{"compound": "C₁₄H₁₆N₂Te₆", "space_group": "P1̄", "system": "at 4 GPa", "method": "HSE06+D3(BJ)", "mean electron mass [electron masses]": 1.50}
{"compound": "Co5Fe", "space_group": "Cmmm", "system": "on the lattice of Cu5Fe", "method": "BLYP", "net moment [μB per atom]": 1.8}
{"compound": "Sc₄CSeS₂", "space_group": "P1̄", "system": "+2.4% biaxial strain in the (001) plane", "method": "r²SCAN", "longest distance from C to its first shell of neighbours [Å]": 2.435, "strain normal to the (001) plane [%]": -1.539}
{"compound": "Mg4La4N4SO3", "space_group": "Cm", "system": "+3% biaxial strain in the (001) plane", "method": "PBEsol", "volume [Å³ per atom]": 17}
{"compound": "V₃Ag", "space_group": "Pm3̄m", "method": "PBEsol", "volume [Å³ per atom]": 14}
{"compound": "NiAg₂", "space_group": "C2/m", "system": "at 16 GPa", "method": "PBEsol+DMFT", "largest lasting moment of a d shell in the paramagnet [μB]": 0.289, "largest instantaneous moment of a d shell [μB]": 0.987, "mass enhancement of the quasiparticles": 2.028}
{"compound": "Fe₅B₂", "space_group": "C2/c", "method": "PBEsol", "lowest optical phonon at the zone centre (negative if imaginary) [cm⁻¹]": 125.7}
{"compound": "NbRu5CoAl5", "space_group": "I-4m2", "system": "at 12 GPa", "method": "HSE06", "volume [Å³ per atom]": 13}
{"compound": "Cu₂PbTe₃", "space_group": "Imm2", "system": "on the lattice of Cu2SnTe3", "method": "r²SCAN", "mean distance to the nearest neighbour [Å]": 2.596, "mean distance from the Pb site to its 4 nearest neighbours [Å]": 2.930}
{"compound": "Zr₂NiAu", "space_group": "Pmc2₁", "method": "PBEsol", "volume [Å³ per atom]": 18}
{"compound": "MnAlSi", "space_group": "Pnma", "method": "HSEsol", "calculated band gap [eV]": 1.9}
{"compound": "Sc₂FeAl₄Ge₂", "space_group": "I4/mmm", "method": "PBEsol+DMFT", "largest lasting moment of a d shell in the paramagnet [μB]": 0.180, "largest instantaneous moment of a d shell [μB]": 1.600, "mass enhancement of the quasiparticles": 1.107}